Computed values

| Formula | Symmetry | System | Theory | Result |
|---|---|---|---|---|
| CaIr2Al10 | Cmcm | - | G0W0@r2SCAN | lifetime of electrons at 2 eV by G0W0 13.9 fs; inelastic mean free path of electrons at 2 eV by G0W0 5.5 nm; inelastic mean free path of electrons at 5 eV by G0W0 1.0 nm; lifetime of holes at 2 eV by G0W0 13.7 fs; inelastic mean free path of holes at 2 eV by G0W0 4.59 nm |
| Pd4Cu3Al2 | P-3m1 | - | G0W0@r2SCAN | lifetime of electrons at 2 eV by G0W0 10.3 fs; inelastic mean free path of electrons at 2 eV by G0W0 12.6 nm; inelastic mean free path of electrons at 5 eV by G0W0 2.19 nm; lifetime of holes at 2 eV by G0W0 18.9 fs; inelastic mean free path of holes at 2 eV by G0W0 1.7 nm |
| CaPdCd2 | Pnma | - | G0W0@r2SCAN | lifetime of electrons at 2 eV by G0W0 7.0 fs; inelastic mean free path of electrons at 2 eV by G0W0 2.7 nm; inelastic mean free path of electrons at 5 eV by G0W0 0.4 nm; lifetime of holes at 2 eV by G0W0 7.8 fs; inelastic mean free path of holes at 2 eV by G0W0 2.7 nm |
| rocksalt scandium monoselenide | Fm-3m | - | G0W0@r2SCAN | lifetime of electrons at 2 eV by G0W0 1.88 fs; inelastic mean free path of electrons at 2 eV by G0W0 0.6 nm; inelastic mean free path of electrons at 5 eV by G0W0 0.5 nm; lifetime of holes at 2 eV by G0W0 2.1 fs; inelastic mean free path of holes at 2 eV by G0W0 1.1 nm |
| MgHf3N4 | I4/mmm | - | G0W0@r2SCAN | lifetime of electrons at 2 eV by G0W0 7.7 fs; inelastic mean free path of electrons at 2 eV by G0W0 5.8 nm; inelastic mean free path of electrons at 5 eV by G0W0 1.1 nm; lifetime of holes at 2 eV by G0W0 4.0 fs; inelastic mean free path of holes at 2 eV by G0W0 3.11 nm |
| Zr4CoAg | P4/mmm | - | G0W0@r2SCAN | lifetime of electrons at 2 eV by G0W0 6.0 fs; inelastic mean free path of electrons at 2 eV by G0W0 1.5 nm; inelastic mean free path of electrons at 5 eV by G0W0 0.4 nm; lifetime of holes at 2 eV by G0W0 4.6 fs; inelastic mean free path of holes at 2 eV by G0W0 0.9 nm |
| Li4In4Sn | I4/mmm | - | G0W0@r2SCAN | lifetime of electrons at 2 eV by G0W0 10.5 fs; inelastic mean free path of electrons at 2 eV by G0W0 8.4 nm; inelastic mean free path of electrons at 5 eV by G0W0 2.11 nm; lifetime of holes at 2 eV by G0W0 6.5 fs; inelastic mean free path of holes at 2 eV by G0W0 4.9 nm |
| Ca2ZnN | Cmcm | - | G0W0@r2SCAN | lifetime of electrons at 2 eV by G0W0 5.2 fs; inelastic mean free path of electrons at 2 eV by G0W0 2.0 nm; inelastic mean free path of electrons at 5 eV by G0W0 0.6 nm; lifetime of holes at 2 eV by G0W0 3.2 fs; inelastic mean free path of holes at 2 eV by G0W0 0.65 nm |
| ZrCu3 | Pmmn | start: r²SCAN | G0W0@r2SCAN | lifetime of electrons at 2 eV by G0W0 6.9 fs; inelastic mean free path of electrons at 2 eV by G0W0 2.0 nm; lifetime of holes at 2 eV by G0W0 10.2 fs; inelastic mean free path of holes at 2 eV by G0W0 2.1 nm; inelastic mean free path of electrons at 5 eV by G0W0 0.72 nm |
| C14 Laves phase MgZn2 | - | - | G0W0@r2SCAN | lifetime of electrons at 2 eV by G0W0 10.7 fs; inelastic mean free path of electrons at 2 eV by G0W0 11.0 nm; inelastic mean free path of electrons at 5 eV by G0W0 2.77 nm; lifetime of holes at 2 eV by G0W0 12.7 fs; inelastic mean free path of holes at 2 eV by G0W0 11.2 nm |
| Sc4Ru3Ga | R-3m | - | G0W0@r2SCAN | lifetime of electrons at 2 eV by G0W0 11.2 fs; inelastic mean free path of electrons at 2 eV by G0W0 2.6 nm; inelastic mean free path of electrons at 5 eV by G0W0 0.5 nm; lifetime of holes at 2 eV by G0W0 6.3 fs; inelastic mean free path of holes at 2 eV by G0W0 0.9 nm |
| Mo2B3 | Cmcm | - | G0W0@r2SCAN | lifetime of electrons at 2 eV by G0W0 5.1 fs; inelastic mean free path of electrons at 2 eV by G0W0 1.89 nm; inelastic mean free path of electrons at 5 eV by G0W0 0.8 nm; lifetime of holes at 2 eV by G0W0 7.6 fs; inelastic mean free path of holes at 2 eV by G0W0 4.3 nm |
| Sc3MgCu4 | R-3m | - | G0W0@r2SCAN | lifetime of electrons at 2 eV by G0W0 4.7 fs; inelastic mean free path of electrons at 2 eV by G0W0 0.98 nm; inelastic mean free path of electrons at 5 eV by G0W0 0.3 nm; lifetime of holes at 2 eV by G0W0 5.0 fs; inelastic mean free path of holes at 2 eV by G0W0 2.4 nm |
| CaPt3Ge | P4/nmm | start: r²SCAN | G0W0@r2SCAN | lifetime of electrons at 2 eV by G0W0 10.8 fs; inelastic mean free path of electrons at 2 eV by G0W0 5.0 nm; lifetime of holes at 2 eV by G0W0 7.9 fs; inelastic mean free path of holes at 2 eV by G0W0 1.5 nm; inelastic mean free path of electrons at 5 eV by G0W0 1.2 nm |
| D019 yttrium trialuminide | - | - | G0W0@r2SCAN | lifetime of electrons at 2 eV by G0W0 15.8 fs; inelastic mean free path of electrons at 2 eV by G0W0 8.8 nm; inelastic mean free path of electrons at 5 eV by G0W0 1.2 nm; lifetime of holes at 2 eV by G0W0 8.5 fs; inelastic mean free path of holes at 2 eV by G0W0 5.0 nm |
| Ti2AlGe3 | Amm2 | - | G0W0@r2SCAN | lifetime of electrons at 2 eV by G0W0 7.8 fs; inelastic mean free path of electrons at 2 eV by G0W0 1.7 nm; inelastic mean free path of electrons at 5 eV by G0W0 0.82 nm; lifetime of holes at 2 eV by G0W0 8.1 fs; inelastic mean free path of holes at 2 eV by G0W0 4.2 nm |